{"formula": "amorphous InGaZnO4 (cooled at 270 K/ps)", "case": "Ga atom (neighbours O at 1.87, 1.92, 1.93, 1.94 and 2.01 Å; nearest metal Ga at 2.79 Å), defect-free, quenched sample 8", "xc": "HSE06 ΔSCF on r2SCAN geometries", "remark": "not checked against measurements; a learned potential made the glass", "core-level Ga 2p binding-energy shift (relative to its element's mean in the defect-free film) [eV]": -0.30}
{"formula": "interstitial O at the asymmetric 52.2° grain boundary (3 -4 0)/(2 -11 10) (Σ75) in CsCl-type RuAl", "case": "site ranked 3 of 127 from the most stable by a learned potential, 0.75 solute atoms per nm²", "xc": "DFT-PBEsol", "remark": "not checked against measurements", "segregation energy from its most stable site in bulk RuAl (negative if bound) [eV]": -1.77}
{"formula": "an isolated pair of neutral Sr and Y atoms", "case": "lowest electronic state found, classical scattering by the repulsive part of the potential, by centre-of-mass energy", "xc": "scalar-relativistic PBE0", "remark": "not checked against measurements", "momentum-transfer cross section (at 100 eV) [Å²]": 5.16, "momentum-transfer cross section (at 300 eV) [Å²]": 3.13, "momentum-transfer cross section (at 1000 eV) [Å²]": 1.62, "momentum-transfer cross section (at 3000 eV) [Å²]": 0.840}
{"formula": "the gas-phase dissociation AlMe(dmae) → AlMe + dmae", "case": "dmae: 2-dimethylaminoethoxo", "xc": "B2GP-PLYP-D3(BJ)//ωB97X-D3(BJ)", "remark": "not checked against measurements", "bond dissociation energy at 0 K [eV]": 4.20}
{"formula": "the gas-phase dissociative electron attachment e⁻ + TeH(iPr) → Te(iPr)⁻ + H", "xc": "ωB97M-V//ωB97X-D3(BJ)", "remark": "not checked against measurements", "thermochemical threshold energy at 0 K [eV]": 0.96}
{"formula": "polar orthorhombic (Pca21) ZrO2 with Sm on 6.25% of the cation sites and compensating vacancies on 1.56% of the O sites", "case": "cell and ions relaxed to zero stress, single Zr30Sm2O63 SQS cell", "xc": "DFT-PBEsol", "mean static permittivity (at fixed strain)": 26.9, "static permittivity along the long axis a (at fixed strain)": 22.7, "static permittivity along b (at fixed strain)": 28.7, "static permittivity along the polar axis c (at fixed strain)": 29.5}
{"formula": "rock-salt MgO with 2 Be for Mg in 16 formula units", "case": "one quasi-random cell, (111) film clamped to the lattice of VN, space group P1, pseudocubic axes a ≤ b ≤ c", "xc": "DFT-PBEsol", "remark": "not checked against measurements; includes local shifts around the defects", "mean polar displacement of Mg along a [Å]": 0.023, "mean polar displacement of Mg along b [Å]": 0.022, "mean polar displacement of Mg along c [Å]": 0.007, "ionic polarization from formal charges [μC/cm²]": 16.1}
{"formula": "isolated neutral Rh–Cd atom pair", "case": "lowest state identified, atoms colliding head-on, vs. initial relative kinetic energy", "xc": "scalar-relativistic PBE0", "remark": "not checked against measurements", "distance of closest approach (at 1 eV) [Å]": 2.078, "distance of closest approach (at 3 eV) [Å]": 1.942, "distance of closest approach (at 10 eV) [Å]": 1.722, "distance of closest approach (at 30 eV) [Å]": 1.479, "distance of closest approach (at 100 eV) [Å]": 1.196, "distance of closest approach (at 300 eV) [Å]": 0.940}
{"formula": "N_O in amorphous In-Ga oxide (In:Ga = 1:1)", "case": "at an O site with original bond lengths of 1.88 and 1.93 Å (Ga–O) and 2.17 Å (In–O)", "xc": "DFT-HSE06", "remark": "a learned potential made the glass; not checked against measurements, and a related check on crystals missed; one site in one model", "reaction energy of filling the O vacancy (negative if favourable) (from ½N2, charge 0 when empty and -1 when filled, Fermi level at the conduction band minimum) [eV]": 0.30, "reaction energy of filling the O vacancy (negative if favourable) (from ½N2, charge +2 when empty and -1 when filled, Fermi level at the conduction band minimum) [eV]": 1.02}
{"formula": "Cu at the Mo(110)/TiN(111) coincidence interface with N-terminated TiN", "case": "one solute per 0.98 nm² of interface, lattice-matched at 14:13 surface cells with a 0.8° twist, mismatch strain of 0.2% and -2.7% taken up by TiN", "xc": "RPBE", "remark": "the same calculation in r2SCAN missed its lab check; an idealized interface, with no sites tried inside the TiN; the fracture surfaces are metastable", "Rice-Wang change in the work of separation per solute atom (negative if embrittling) (solute on the Mo fracture surface) [eV]": -1.12}
{"formula": "diamond cubic Si", "sg": "Fd-3m", "case": "Se on Si's site next to a vacancy of Si, charge -1, spin 1/2, about Cs symmetry, nucleus: Si with 4 Si at 2.36 to 2.40 Å, 4.12 Å from the atom with the most spin, mean of 2 alike", "xc": "PBEsol on HSE06 geometries", "remark": "not a gapped ground state in this method; sensitive to the k-mesh", "net spin on the atom (in its Voronoi cell) [electrons]": 0.019}
{"formula": "interstitial F in amorphous In-Ga-Zn-O with an In:Ga:Zn atomic ratio of 3:2:1", "case": "at a site where it rests at charge -1 as a fluoride ion, with F bonded to Zn at 2.07 Å, Ga at 2.16 Å, In at 2.33 Å, Fermi level at the conduction band minimum, against ½F2", "xc": "HSE06 (relaxed in HSE06)", "remark": "a learned potential made the glass; not checked against measurements; one site in one model", "formation energy (charge -1) [eV]": -3.00}